- 4H-SiC, S–O defect pair (S_C–O_C), 4H polytype, charge +1, spin 1/2, on the hexagonal site of C and the hexagonal site of C, about C1 symmetry, nucleus: C with 4 Si at 1.88 to 1.89 Å, 4.73 Å from the atom with the most spin: DFT-HSE06 (remark: probably depends on the cell's size; sensitive to the k-mesh; rough, as it's sensitive to the k-mesh) smallest-magnitude principal component of the carbon-13 HFC tensor 36.1 MHz, ¹³C hyperfine principal value A2 (intermediate in magnitude) 36.4 MHz, ¹³C hyperfine tensor eigenvalue with the largest absolute value 37.2 MHz, core-polarization contribution to the ¹³C isotropic hyperfine coupling constant 1.12 MHz